Calculated properties

| Formula | System | Functional | Remark | Result |
|---|---|---|---|---|
| oxygen vacancy in amorphous indium–gallium–zinc oxide (In:Ga:Zn atomic ratio 3:1:2) | 168-atom model no. 5 | HSE06 (relaxed in HSE06) | a learned potential made the glass; not checked against measurements; the highest saddle's energy is only estimated | long-range diffusion barrier relative to the most stable site, q = +2 1.09 eV |
| H_i defect in amorphous Sn-Zn oxide, cation ratio Sn:Zn = 1:1 | 155-atom model no. 2 | HSE06 (relaxed in HSE06) | a learned potential made the glass; the activation energy is too high, to judge by measurements on In-Ga-Zn oxides | long-range diffusion barrier relative to the most stable site, q = +1 1.19 eV |
| a-In₂O₃ containing one V_O | 180-atom model no. 2 | DFT-HSE06 | a learned potential made the glass; not checked against measurements; corrected for the glass's own relaxation | long-range diffusion barrier relative to the most stable site, q = +2 1.34 eV |
| interstitial H in amorphous In-Sn oxide (In:Sn = 9:1) | 153-atom sample no. 6 | DD-PBE0 | a learned potential made the glass; the activation energy is too high, to judge by measurements on In-Ga-Zn oxides | long-range diffusion barrier relative to the most stable site, q = +1 1.47 eV |
| interstitial H in a-InGaZnO₄ cooled at a rate of 270 K ps⁻¹ | 168-atom model no. 5 | HISS | a learned potential made the glass; the activation energy is too high, to judge by measurements | long-range diffusion barrier relative to the most stable site, q = +1 1.15 eV |
| H interstitial in amorphous In-Sn-Zn-O (In:Sn:Zn = 3:1:2) | 145-atom model no. 2 | DFT-r2SCAN | a learned potential made the glass; the activation energy is too high, to judge by measurements on In-Ga-Zn oxides | long-range diffusion barrier relative to the most stable site, q = +1 1.05 eV |
| H interstitial in amorphous In-Ga-Sn-O (In:Ga:Sn = 4:1:1) | mean of the samples | DFT-HSE06 | a learned potential made the glass; the activation energy is too high, to judge by measurements on In-Ga-Zn oxides | long-range diffusion barrier relative to the most stable site, q = +1 1.43 eV |
| H_i defect in amorphous In-Ti oxide, cation ratio In:Ti = 5:1 | 155-atom model no. 2 | HISS | a learned potential made the glass; the activation energy is too high, to judge by measurements on In-Ga-Zn oxides | long-range diffusion barrier relative to the most stable site, q = +1 1.64 eV |
| H interstitial in amorphous In-Sn-Zn-O (In:Sn:Zn = 1:1:1) | 150-atom model no. 4 | DFT-r2SCAN | a learned potential made the glass; the activation energy is too high, to judge by measurements on In-Ga-Zn oxides | long-range diffusion barrier relative to the most stable site, q = +1 1.21 eV |